First-principles data

With DFT-PBE, we obtain for GeSi3 (space group P3m1) (at 2 GPa) a mean electron effective mass of 0.28 electron masses.